Calculated properties

Task: estimate the r²SCAN+rVV10 with HSE06 band edges result for P21/c As2Se3(010) on Pnma Ca2SiO4(100).
Answer: valence band step from Ca₂SiO₄ to As₂Se₃ 0.641 eV and conduction band step from Ca₂SiO₄ to As₂Se₃ -3.32 eV

Task: estimate the r²SCAN+rVV10 with HSE06 band edges result for Immm Na2PtO2(011) on F-43m InP(110).
Answer: valence band step from InP to Na₂PtO₂ 0.601 eV and conduction band step from InP to Na₂PtO₂ 2.41 eV

Q: What does r²SCAN+rVV10 with HSE06 band edges give for the YCrO₃(110)/rhombohedral Al₂O₃(011̄2) heterojunction?
A: The valence band step from Al₂O₃ to YCrO₃ is 0.865 eV and the conduction band step from Al₂O₃ to YCrO₃ is -2.90 eV.

Q: What does r²SCAN+rVV10 with HSE06 band edges give for P42/mnm ZnF2(110) on F-43m CdTe(110)?
A: The valence band step from CdTe to ZnF₂ is -4.09 eV and the conduction band step from CdTe to ZnF₂ is 0.775 eV.

Task: estimate the r²SCAN+rVV10 with HSE06 band edges result for P31c Ge3N4(10-10) on Fm-3m NaCl(100).
Answer: valence band step from NaCl to Ge₃N₄ 1.79 eV and conduction band step from NaCl to Ge₃N₄ -1.07 eV

Task: estimate the r²SCAN+rVV10 with HSE06 band edges result for the RuAl₂(111)/hexagonal Si₃N₄(101̄0) heterojunction.
Answer: valence band step from Si₃N₄ to RuAl₂ 3.15 eV and conduction band step from Si₃N₄ to RuAl₂ -2.04 eV

Q: What does r²SCAN+rVV10 with HSE06 band edges give for the IrAs₃(110)/Cu₂CdGeTe₄(110) heterojunction, fit 2?
A: The valence band step from Cu₂CdGeTe₄ to IrAs₃ is 0.553 eV and the conduction band step from Cu₂CdGeTe₄ to IrAs₃ is 0.757 eV.

Q: What does r²SCAN+rVV10 with HSE06 band edges give for the Xe(111)/Sr₃V₂O₈(0001) heterojunction?
A: The valence band step from Sr₃V₂O₈ to Xe is -2.48 eV and the conduction band step from Sr₃V₂O₈ to Xe is -0.743 eV.

Q: What does r²SCAN+rVV10 with HSE06 band edges give for the tetragonal PbTiO₃(100)/Nd₂O₃(0001) heterojunction (remark: 4f levels left out)?
A: The valence band step from Nd₂O₃ to PbTiO₃ is 0.407 eV and the conduction band step from Nd₂O₃ to PbTiO₃ is -2.01 eV.

Task: estimate the r²SCAN+rVV10 with HSE06 band edges result for the RbSmSe₂(0001)/rhombohedral Al₂O₃(0001) heterojunction, fit 2 (remark: 4f levels left out).
Answer: valence band step from Al₂O₃ to RbSmSe₂ 3.58 eV and conduction band step from Al₂O₃ to RbSmSe₂ -2.10 eV

Task: estimate the r²SCAN+rVV10 with HSE06 band edges result for the LaOBr(001)/InP(100) heterojunction.
Answer: valence band step from InP to LaOBr -2.58 eV and conduction band step from InP to LaOBr 1.06 eV

Task: estimate the r²SCAN+rVV10 with HSE06 band edges result for the BaTe(100)/SrWO₄(001) heterojunction.
Answer: valence band step from SrWO₄ to BaTe 3.92 eV and conduction band step from SrWO₄ to BaTe 0.0164 eV

Task: estimate the r²SCAN+rVV10 with HSE06 band edges result for the BaMg₂Sb₂(0001)/BaSnO₃(100) heterojunction.
Answer: valence band step from BaSnO₃ to BaMg₂Sb₂ 2.83 eV and conduction band step from BaSnO₃ to BaMg₂Sb₂ 1.41 eV

Task: estimate the r²SCAN+rVV10 with HSE06 band edges result for the Zn₃Mo₂O₉(001)/LuTaO₄(010) heterojunction.
Answer: valence band step from LuTaO₄ to Zn₃Mo₂O₉ 0.794 eV and conduction band step from LuTaO₄ to Zn₃Mo₂O₉ -0.509 eV

Task: estimate the r²SCAN+rVV10 with HSE06 band edges result for the InSb(110)/ZrSe₂(0001) heterojunction.
Answer: valence band step from ZrSe₂ to InSb 0.783 eV and conduction band step from ZrSe₂ to InSb 0.0263 eV

Q: What does r²SCAN+rVV10 with HSE06 band edges give for the Na₂S₅(110)/BaSnO₃(110) heterojunction?
A: The valence band step from BaSnO₃ to Na₂S₅ is 1.79 eV and the conduction band step from BaSnO₃ to Na₂S₅ is 1.99 eV.